* AgAl₄ (space group #166): r2SCAN total magnetic moment per atom 0.00 μ_B/atom
* B₂V₃ (space group #127): r2SCAN total magnetic moment per atom 0.00 μ_B/atom
* LaLi₃S₃ (space group #148): r2SCAN total magnetic moment per atom 0.00 μ_B/atom
* CrF₅Zn (space group #15): r²SCAN+U total magnetic moment per atom 0.00 μ_B/atom
* NaCl-type protactinium mononitride: PBEsol total magnetic moment per atom 0.00 μ_B/atom
* CrHgO₅P (space group #15): r²SCAN+U total magnetic moment per atom 0.00 μ_B/atom
* AsLiO₄Rb₂ (space group #36): r2SCAN total magnetic moment per atom 0.00 μ_B/atom
* C₆H₃O₄N₂Cl (space group #15): r²SCAN+rVV10 total magnetic moment per atom 0.00 μ_B/atom
* Cr2Se3 (space group P-31c): r2SCAN total magnetic moment per atom 1.20 μ_B/atom
* K2ZnSiTe4 (space group I-42m): r2SCAN total magnetic moment per atom 0.00 μ_B/atom
* Al₂CTe (space group #122): r²SCAN+rVV10 total magnetic moment per atom 0.00 μ_B/atom
* BiRbSe₂ (space group #166): r²SCAN+rVV10 total magnetic moment per atom 0.00 μ_B/atom
* CuK₂P (space group #63): r²SCANh total magnetic moment per atom 0.00 μ_B/atom
* B₂CoW₂ (space group #71): r2SCAN total magnetic moment per atom 0.00 μ_B/atom
* chalcopyrite silver gallium ditelluride: HSEsol total magnetic moment per atom 0.00 μ_B/atom
* Al₂CaZn₁₀ (space group #69): r2SCAN total magnetic moment per atom 0.00 μ_B/atom
* Li₃PaSe₄ (space group #13): r2SCAN total magnetic moment per atom 0.00 μ_B/atom
* diopside (calcium magnesium disilicate): r2SCAN total magnetic moment per atom 0.00 μ_B/atom
* O₆ScV₂ (space group #8): HSE06 (remark: the magnetic order is undecided) total magnetic moment per atom 0.11 μ_B/atom
* Fe₃H₁₀NO₁₄S₂ (space group #5): r²SCAN+U+rVV10 total magnetic moment per atom 0.00 μ_B/atom
* FeIrO₄ (space group #65): r2SCAN total magnetic moment per atom 0.52 μ_B/atom
* H₄Li₂Mg (space group #55): r2SCAN total magnetic moment per atom 0.00 μ_B/atom
* Fe₂GaMn (space group #71): r2SCAN (remark: the magnetic order is undecided) total magnetic moment per atom 2.11 μ_B/atom
* NiO₄Sb₂ (space group #135): r²SCAN+U total magnetic moment per atom 0.00 μ_B/atom